According to r²SCAN, ZnTe (zinc telluride) [P63mc] (-1% equibiaxial strain in (0001)) has an out-of-plane strain ε_⊥ for the (0001) orientation of 0.526 %.
At the HSE level, K3TeO3F3 [R3] (-1.5% equibiaxial strain in (0001)) shows an out-of-plane strain ε_⊥ for the (0001) orientation of 1.805 %.
According to r²SCAN+D3(BJ), TaTi2Se4Te2 [P3m1] (-2% biaxial strain in the (0001) plane) has an out-of-plane strain ε_⊥ for the (0001) orientation of 0.924 %.
According to r²SCAN, Cd4Pd2GaAl [P-6m2] (-1.2% equibiaxial strain in (0001)) has an out-of-plane strain ε_⊥ for the (0001) orientation of 0.987 %.
At the HSE level, CdIn4P4S [R3m] (+2% equibiaxial strain in (0001)) shows an out-of-plane strain ε_⊥ for the (0001) orientation of -1.202 %.
At the r²SCAN level, Hf2TaCo9 [R-3m] (+2.25% equibiaxial strain in (0001)) shows an out-of-plane strain ε_⊥ for the (0001) orientation of -1.665 %.
According to HSE, Mg3HgZn4Se8 [P3m1] (-3% equibiaxial strain in (0001)) has an out-of-plane strain ε_⊥ for the (0001) orientation of 2.155 %.
According to r²SCAN, Mo2In2C [P63/mmc] (+1% equibiaxial strain in (0001)) has an out-of-plane strain ε_⊥ for the (0001) orientation of -0.571 %.
According to r²SCAN, Ni2Ag2In5Bi [P3m1] (+1.5% equibiaxial strain in (0001)) has an out-of-plane strain ε_⊥ for the (0001) orientation of -1.980 %.
According to r²SCAN, Lu6TaO12 [R-3] (-1% biaxial strain in the (0001) plane) has an out-of-plane strain ε_⊥ for the (0001) orientation of 0.699 %.
At the r²SCAN level, Cu4Ag3Sn3 [P3m1] (-3% biaxial strain in the (0001) plane) shows an out-of-plane strain ε_⊥ for the (0001) orientation of 3.748 %.
At the r²SCAN level, Ti3CoPt2Si3 [P3m1] (+1% biaxial strain in the (0001) plane) shows an out-of-plane strain ε_⊥ for the (0001) orientation of -0.977 %.
At the r²SCAN level, Pb4SrTe5 [R-3m] (+1.6% biaxial strain in the (0001) plane) shows an out-of-plane strain ε_⊥ for the (0001) orientation of -1.612 %.
According to r²SCAN, Ta3CrAl2C2 [P3m1] (+3% biaxial strain in the (0001) plane) has an out-of-plane strain ε_⊥ for the (0001) orientation of -2.442 %.
At the r²SCAN level, Mo2Si [P-31m] (+1.5% equibiaxial strain in (0001)) shows an out-of-plane strain ε_⊥ for the (0001) orientation of -1.748 %.
At the HSE level, MgCdZn4O6 [P3] (-1.5% equibiaxial strain in (0001)) shows an out-of-plane strain ε_⊥ for the (0001) orientation of 1.507 %.